PBEsol on r2SCAN geometries predicts that Au substituting for C (Au_C) in NbC (No. 225) (remark: not checked against measurements; the ideal crystal is unstable in this method) has a solution energy (against bulk Au and diamond) of 4.30 eV. PBEsol on r2SCAN geometries predicts that Cr substituting for Al (Cr_Al) in RhAl (No. 221) (rich limits from the elemental reference phases or the onset of spontaneous vacancy formation, neglecting secondary compound phases) (remark: not checked against measurements) has a solution energy (Rh-rich, Cr from bulk Cr) of 0.08 eV and a solution energy (Al-rich, Cr from bulk Cr) of 2.02 eV.